Simulation summary

Calculations on a neutral lead-on-selenium antisite defect (Pb(Se)) in Pb3S2Se [P-3m1] (36-atom supercell, elemental reference states) with PBEsol (remark: doubtful) yield a formation energy of 2.89 eV.
With MACE-MPA-0+D3(BJ) (machine-learned potential), we obtain for a neutral missing silicon atom (v(Si)) in rutile-type silica (supercell size: 48 atoms, chemical potential limit: O-rich) a formation energy of 5.57 eV.
Calculations on a neutral Mg vacancy (next to 4 Te) in Mg2Zn3SeTe4 [Cm] (30-atom cell, from the pure elements) with r2SCAN+D3(BJ) (remark: doubtful: it includes the strain energy of another functional's geometry) yield a formation energy of 4.07 eV.
Calculations on a neutral Y vacancy (site 3 of 3) in Y3Sc2GaN6 [P3m1] (36-atom cell, from the pure elements) with PBEsol yield a formation energy of 8.76 eV.
Calculations on neutral interstitial hydrogen (H(i)) in Ti5Ge3 (titanium germanide) [P6_3/mcm] (supercell size: 32 atoms, chemical potential limit: Ti-rich) with PET-OMAD-S (machine-learned potential) yield a formation energy of -0.81 eV.
With r2SCAN+D3(BJ), we obtain for a neutral tin-on-sulfur antisite defect (Sn(S)) (next to 2 Ge and 1 Si) in SnSiGe2S4Se4 [Pm] (24-atom supercell, elemental reference states) a formation energy of 0.82 eV.
Calculations on a neutral S-on-P antisite in NiPS3 [C2/m] (30-atom cell, from the pure elements) with PBE+D3(BJ) yield a formation energy of 2.00 eV.
Calculations on a neutral missing silicon atom (v(Si)) in WSiC2 [P6_3mc] (32-atom supercell, elemental reference states) with PBE (remark: doubtful: it includes the strain energy of another functional's geometry) yield a formation energy of 3.67 eV.
With PET-MAD-S 1.6 (machine-learned potential), we obtain for a neutral Cu vacancy in CuSi2P3 [P3m1] (24-atom cell, from the pure elements) a formation energy of 1.04 eV.
With MACE-MPA-0 (machine-learned potential), we obtain for a neutral mercury-on-magnesium antisite defect (Hg(Mg)) in ordered Hg0.5Mg0.5S [P3m1] (36-atom supercell, elemental reference states) a formation energy of 2.62 eV.
With revTPSS, we obtain for a neutral missing sulfur atom (v(S)) (next to 2 Mo and 1 Nb) in NbWMo2S8 (niobium tungsten molybdenum sulfide) [Pmm2] (24-atom supercell, elemental reference states) (remark: doubtful: it includes the strain energy of another functional's geometry) a formation energy of 2.78 eV.
Calculations on a neutral germanium-on-silicon antisite defect (Ge(Si)) in ordered IrSi0.25Ge0.75 [R3] (32-atom supercell, elemental reference states) with PBEsol yield a formation energy of 0.76 eV.